Computed values

| Crystal | Space group | System | Theory | Remark | Result |
|---|---|---|---|---|---|
| (101) surface of α-cristobalite SiO$_2$ with 4.9 Si–H bonds per nm² | - | reaction Si-H* + Ru(tmm)(CO)3 → Si-Ru(CO)3(tmm·H)* (Ru(tmm)(CO)3 = tricarbonyl(trimethylenemethane)ruthenium), cell footprint 1.63 nm² | HSE06-D3(BJ)//r2SCAN+rVV10 | not checked against measurements | reaction energy with the products still adsorbed, referenced to the separated reactants -0.63 eV |
| amorphous Al$_2$O$_3$ surface with an OH density of 7.2 nm⁻² | - | reaction O-H* + SiMe2(nBu)(NMe2) → O-SiMe2(nBu)* + HNMe2 (SiMe2(nBu)(NMe2) = butyl(dimethylamino)dimethylsilane), 2.22 nm² surface unit cell, gas-phase pressure of 10 Pa | transition-state theory on ωB97M-V//r2SCAN+rVV10 | r2SCAN+rVV10 missed its lab check on sticking probabilities; a lower path may exist; one patch of a glass that a learned potential made; the slab has a lower form | log10(r$_{net}$ / s⁻¹) per site at 150 °C, competing reactions neglected -1.4; log10(r$_{net}$ / s⁻¹) per site at 250 °C, competing reactions neglected -1.7; log10(r$_{net}$ / s⁻¹) per site at 350 °C, competing reactions neglected -2.2; log10(r$_{net}$ / s⁻¹) per site at 450 °C, competing reactions neglected -2.5 |
| AlH(CH$_3$)$_2$I* on Al-terminated Al$_3$Ta(110) | - | - | r2SCAN+rVV10//rev-vdW-DF2 | the same calculation in rev-vdW-DF2 missed its lab check | formation energy (reference phases: Al(s), CH$_4$(g), HI(g), H$_2$(g)) -1.30 eV |
| CO(a) → C(a) + O(a) over the Al/Rh-terminated RhAl(110) facet | - | - | rev-vdW-DF2 | not checked against measurements | ΔE$_r$ (each adsorbed species calculated separately) 1.41 eV |
| single gas-phase pair of neutral Si and Tc atoms | - | lowest-energy state found, with respect to the isolated atoms | scalar-relativistic ωB97M-V | not checked against measurements | pair potential V(r) at r = 0.2 Å 10931.0 eV; pair potential V(r) at r = 0.25 Å 6694.7 eV; pair potential V(r) at r = 0.3 Å 4380.5 eV; pair potential V(r) at r = 0.35 Å 3037.4 eV; pair potential V(r) at r = 0.4 Å 2184.3 eV; pair potential V(r) at r = 0.45 Å 1569.1 eV |
| indium gallium zinc oxide | #10 | Re substitutional on Ga, no cation disorder, net spin moment per supercell 2 μB in charge state +2 and 3 μB in charge state +1 | r2SCAN + one-dimensional multiphonon theory with HSE06 coupling | one charge would lose its carrier to a band; from an extrapolated curve; other routes probably dominate; such values missed their lab check badly, and real capture can be far faster | direct nonradiative multiphonon electron capture cross section at T = 300 K, initial charge state +2 1.7e-19 cm² |
| aqueous cleavage of the Ti-N bond of Ti(OOH)(OH)2-NHTi(OH)3 (a cluster model of titanium nitride in peroxide) by H3PO4 | - | pathway with the entering group first bound to the metal, at 1 M etchant with 3 more explicit waters | ωB97M-V/C-PCM//B3LYP-D4 | this method missed its lab check; includes the metal's uptake of water; the metal may hold too few waters; forms with a further bridge, which can be much lower, were left out | relative Gibbs energy of the pre-reactive complex (25 °C, separated reactants as zero) -13.7 kJ/mol; activation free energy from the separated reactants to the first transition state (Ti–O bond formation) at 25 °C 45.5 kJ/mol; ΔG(INT1) at 25 °C relative to separated reactants (scissile bond intact, incoming non-water ligand coordinated to the metal) 27.7 kJ/mol; G(INT2) − G(separated reactants) at 25 °C (bond intact, new non-aqua ligand on the metal) -45.5 kJ/mol; free energy at 25 °C of the third activated complex (cleavage of the Ti-N bond) with the separated reactants taken as zero -12.5 kJ/mol; Gibbs free energy of the product complex relative to the separated reactants at 25 °C -90.7 kJ/mol |
| beta-trisilicon tetranitride | #176 | C substitutional on Si next to a Ge substitutional on Si, charge +1, C1 symmetry, local vibrational mode: the 2nd highest of 2 | r2SCAN | - | harmonic frequency 1228 cm-1; harmonic frequency with ¹³C substituted for ¹²C at the defect C atom 1198 cm-1 |
| the second intermediate in the aqueous cleavage of the Hf-O bond of Hf(OH)3-OSi(OH)3 (a cluster model of a silicate of Hf) by F⁻ | - | 3 further explicit waters, etchant at 1 mol/L, a path on which the metal first binds the new group; at this point: with the bond whole and a new group other than water on the metal | ωB97M-V/SMD//B3LYP-D4 | - | Hf-O Wiberg bond order (bond to the leaving group) 0.25; net atomic charge of the hafnium centre from intrinsic atomic orbitals 1.74 e; IAO charge on the leaving O -0.87 e; Hf-F WBO (newly formed bond) 0.62 |
| orthorhombic antipolar HfO$_2$ (space group No. 61, Pbca) containing indium on 12.5% and tantalum on 12.5% of its cation sites | - | cell and ions relaxed to zero stress, single Hf$_{24}$In$_4$Ta$_4$O$_{64}$ SQS cell | r2SCAN+rVV10 | - | cell volume divided by the number of cation sites 32.79 Å^3 |
| H interstitial in amorphous In-Ga-Zn-O (In:Ga:Zn = 1:3:6) | - | structure 3, 154 atoms per cell | r2SCAN | a learned potential made the glass; the activation energy is too high, to judge by measurements | long-range diffusion barrier relative to the most stable site, q = +1 1.20 eV |
| 4H-carborundum | - | P substitutional on Si next to a C monovacancy, lowest-energy configuration for each charge state | DD-r2SCAN | its two charges lie on unlike sites or axes; not checked against measurements | (1+/0) defect level above the top of the valence band 2.25 eV; pressure coefficient of the (+1/0) transition level relative to the valence band maximum -1 meV/GPa; pressure dependence of the (+1/0) level depth below E$_C$, d(E$_C$ − E$_T$)/dP 4 meV/GPa |
| wurtzite AlN co-doped with Ca (25% of cation sites) and Ge (25% of cation sites) | - | cell and ions relaxed to zero stress, single Al$_{24}$Ca$_{12}$Ge$_{12}$N$_{48}$ SQS cell | HSE06 | - | ε$_{11}$^S (static, ⊥ c) 10.09; ε$_{33}$^S (static) 11.10 |
| amorphous AlF$_3$ | - | reaction Al(NMe2)2* + F* → Al vacancy + AlF(NMe2)2(g) at a top Al atom (originally bonded to 5 F), simulation cell with a 1.39 nm² cross-section parallel to the surface | RPBE//r2SCAN+rVV10 | not checked against measurements; one site of one small amorphous model | energy to desorb the etch product 1.53 eV |
| amorphous oxide with a metal composition of In:Ga:Zn = 4:2:3 | - | Ga atom (bonded to 4 O; 2.32 Å from the defect) at interstitial H (charge -1; as H on metal; nearest metals In at 1.8 Å, Ga at 2.3 Å, Ga at 2.7 Å, Zn at 2.8 Å and Zn at 3.0 Å) | HSE06 on r2SCAN geometries | such values missed their lab check; a learned potential made the glass; usually not the lowest form at this charge | nuclear quadrupole coupling constant C_Q of ⁷¹Ga 16.8 MHz |
| gaseous disilazane | - | - | ωB97X-D3(BJ) | - | minimum bond length d$_{min}$(Si–H) 1.481 Å; length of the longest Si–H bond 1.487 Å; Si–N bond length 1.726 Å; N–H bond length 1.011 Å |